Simulation summary

At the HSE06 level, the barium copper oxide Ba3Cu2O5 [Immm] shows a free path beyond which half of the heat is carried at 300 K by the Boltzmann equation in HSE06 of 22.3 nm and a share of the heat-carrying phonons' scattering that is by four-phonon collisions at 300 K by the Boltzmann equation in HSE06 of 5.1 %.

At the HSE06 level, the strontium bismuth oxide Sr4BiO7 [P21] shows a free path beyond which half of the heat is carried at 300 K by the Boltzmann equation in HSE06 of 20.5 nm and a share of the heat-carrying phonons' scattering that is by four-phonon collisions at 300 K by the Boltzmann equation in HSE06 of 6.0 %.

According to HSE06, the copper magnesium oxide Cu2MgO3 [Pmmn] has a free path beyond which half of the heat is carried at 300 K by the Boltzmann equation in HSE06 of 95.2 nm and a share of the heat-carrying phonons' scattering that is by four-phonon collisions at 300 K by the Boltzmann equation in HSE06 of 6.0 %.